{"compound": "LaS2", "space_group": "Pnma", "system": "(100) surface, ending in half a plane of S over half a plane of S, LaS, LaS and S", "method": "DFT (r2SCAN)", "E_surf [J m-2]": 0.73}